First-principles data

Within r2SCAN meta-GGA, orthorhombic SrZnGa(1 0 0) (Imm2) (film 4.6 angstroms in thickness) is found to have an electronic DOS in a window of about ±0.2 eV centered on the Fermi energy of 0.658 states/eV per atom. Va_Ge^× (site 1 of 3) in monoclinic Ge5Te6 (C2/m) (in the germanium-rich limit, using a cell of 33 atoms) was studied in HSE06 hybrid DFT (remark: doubtful: it includes the strain energy of another functional's geometry), where its E_form equals 1.15 eV. Within r2SCAN meta-GGA, tetragonal Y5AuCu4 (P4/mmm) is found to have a heat of formation of -0.38 eV per atom. rhombohedral PbSnSe2(11-20) (R-3m) (film 4.3 angstroms in thickness) was studied in optB88-vdW, where its electron affinity (EA) equals 3.56 eV. Within DFT-LDA, tetragonal GeSi2(0 0 1) (I4_1/amd) (H-passivated thin film, t = 12.4 Å) is found to have a calculated lowest direct bandgap of 0.929 eV. BaCaAu2 (Fm-3m) was studied in r2SCAN meta-GGA, where its volume per atom equals 28.0 A^3/atom. Within DFT (PBEsol), a (100) slab of LaRhPdSbAs (thickness ≈ 9 Å, indices referred to the ordered cell, Ni substituted for the outermost Rh) is found to have an average distance from each atom to its closest neighbor of 2.604 Å, a geometric thickness (center to center of the outermost atoms) of 7.071 Å and a substituent–host NN distance in the slab of 2.291 Å. Within MS-B86bl, rhombohedral PdAuIn(11-20) (R-3m) (film 4.4 angstroms in thickness) (remark: doubtful: it includes the strain energy of another functional's geometry) is found to have a surface energy of 0.72 J/m². tetragonal ordered Cd0.5Zn0.5Si0.5Ge0.5As2 (I-4) was studied in PET-OMat-S (machine-learned potential), where its c44 equals 42.36 GPa, its highest zone-center phonon frequency of the computed cell equals 354.6 1/cm, its enthalpy of mixing ΔH_mix from the I-4 end members CdZnSi2As4 and CdZnGe2As4 equals 3.048 meV per atom, its polycrystalline Poisson's ratio ν (Hill average) equals 0.265, its vL (polycrystal) equals 4.499 km/s and its transverse wave speed cT in a polycrystalline solid equals 2.542 km/s. Va_Nb^× (site 4 of 5) in monoclinic Nb11Mo (C2/m) (36-atom supercell) was studied in r2SCAN meta-GGA, where its electronic DOS in a window of about ±0.4 eV centered on the Fermi energy equals 1.245 states/eV per atom. Within MS-PBEl, tetragonal Sr2Zn5Sn3 (P4mm) is found to have an electronic DOS in a window of about ±0.4 eV centered on the Fermi energy of 0.277 states/eV per atom. orthorhombic Pt3PdNi2Si6 (Pmm2) was studied in PET-OMat-S (machine-learned potential), where its heat of formation equals -0.50 eV per atom.